Simulation summary

A (100) film of PdPb2 (about 14 Å thick, with In for the outermost Pb) was studied in DFT-LDA, where its near-Fermi-level density of states (DOS, window half-width ≈ 0.2 eV) equals 0.570 states/eV per atom.